DFT results

Rb$_{2}$NaAs [P6$_{3}$/mmc]; HSEsol; calculated VBM–CBM gap 0.56 eV
ZrTiN [Pmmn]; hybrid DFT (HSE06); D(E) averaged from about 0.4 eV below to about 0.4 eV above E$_{F}$ 0.508 states/eV per atom; G$_{Hill}$ 98.46 GPa; aggregate Young's modulus Y (VRH) 246.8 GPa; ν$_{VRH}$ 0.253
K3YB2O6 [Pnnm], P substituting for O (site 2 of 2), 1 in 24; DD-RSH-CAM; calculated highest occupied to lowest unoccupied eigenvalue gap 4.217 eV; net magnetic moment of the simulation cell (spin only) 1 μB; maximum atom-resolved spin moment 0.296 μB
SrCo$_{2}$Ga$_{5}$ (100) [Immm], d$_{slab}$ = 7.9 Å; hybrid DFT (HSE06); calculated VBM–CBM gap 0.00 eV
Ru$_{3}$CoRh$_{2}$Al$_{6}$ [Cmmm], $\mathrm{V_{Al}}^{0}$ defect (14-fold site), 36-atom supercell, referenced to the pure elements; hybrid DFT (HSE06) (remark: doubtful: it includes the strain energy of another functional's geometry); defect formation enthalpy ΔH$_{f}$ 5.26 eV
MgAuZn2 [I-4m2], (100) surface, 8.1 Å film; DFT (PBEsol); surface formation energy 1.05 J m-2
ordered Sn$_{0.5}$Ge$_{1.5}$C (11$\bar{2}$0) [P3m1], d$_{slab}$ = 7.2 Å; GAM; work function φ 4.47 eV
PdNiSb [F$\bar{4}$3m]; hybrid DFT (HSE06); D(E) averaged from about 0.4 eV below to about 0.4 eV above E$_{F}$ 0.456 states/eV per atom
L10 NiCu [P4/mmm], $\mathrm{Pd_{Ni}}$ defect, 1 out of 16; DFT (r2SCAN); substitution energy -0.18 eV
Sn2Se3 [R-3c]; TM; volume per atom 27.1 Å3/atom
TiWN [I41md], S substituting for N, 1 in 10; PET-MAD-S 1.6 (machine-learned potential); substitution energy 3.20 eV
Nb$_{2}$V$_{3}$Al [R$\bar{3}$m], $\mathrm{Al_{Nb}}^{0}$ defect, 24-atom supercell, referenced to the pure elements; hybrid DFT (HSE06) (remark: doubtful: it includes the strain energy of another functional's geometry); defect formation enthalpy ΔH$_{f}$ 0.23 eV
CaInBr$_{3}$ (010) [Cmcm], d$_{slab}$ = 13.8 Å; hybrid DFT (HSE06); average nearest-neighbor distance 2.943 angstrom; height difference between the highest and lowest nuclei in the film 13.12 angstrom; shortest interatomic distance 2.864 angstrom
SrLa$_{3}$Zn$_{2}$ (101) [P4/mmm], d$_{slab}$ = 10.9 Å; DFT (PBEsol); calculated VBM–CBM gap 0.00 eV
NiAuSn$_{8}$Sb$_{10}$ [Cmmm]; DFT (r2SCAN); D(E) averaged from about 0.4 eV below to about 0.4 eV above E$_{F}$ 0.520 states/eV per atom
NbWMo2Se8 [Imm2], neutral Se vacancy (site 2 of 4), 24-atom cell, from the pure elements; hybrid DFT (HSE06) (remark: doubtful: it includes the strain energy of another functional's geometry); defect formation enthalpy ΔH$_{f}$ 3.35 eV
InGa$_{5}$P$_{6}$ [Pmm2], $\mathrm{In_{Ga}}^{0}$ defect (site 2 of 3), 24-atom supercell, referenced to the pure elements; hybrid DFT (HSE06) (remark: doubtful: it includes the strain energy of another functional's geometry); defect formation enthalpy ΔH$_{f}$ 0.55 eV
TiIrSi [Pnma], Co substituting for Ti, 1 in 8; HSEsol; degree of spin polarisation around E$_{F}$ 6.82 %; net magnetic moment of the simulation cell (spin only) 1.321 μB; maximum atom-resolved spin moment 1.961 μB
corundum-type indium sesquioxide, $\mathrm{Ir_{In}}$ defect, 1 out of 12; hybrid DFT (HSE06); calculated highest occupied to lowest unoccupied eigenvalue gap 0.871 eV; net magnetic moment of the simulation cell (spin only) 0.000 μB; maximum atom-resolved spin moment 0.001 μB
RhIr2Te6 [C2/m]; DFT (LDA); D(E) averaged from about 0.4 eV below to about 0.4 eV above E$_{F}$ 0.310 states/eV per atom
TiHfZr7 [P-6m2]; BLYP; D(E) averaged from about 0.4 eV below to about 0.4 eV above E$_{F}$ 1.136 states/eV per atom
Rb$_{2}$ZnGe (010) [Cmcm], d$_{slab}$ = 11.8 Å; vdW-DF2 (remark: doubtful: it includes the strain energy of another functional's geometry); surface formation energy 0.56 J m-2
MgZnHf$_{4}$O$_{10}$ [Amm2]; MACE-MPA-0 (machine-learned potential); K$_{0}$ 134 GPa
LaIrSb [P31m]; DFT (PBEsol); D(E) averaged from about 0.4 eV below to about 0.4 eV above E$_{F}$ 0.540 states/eV per atom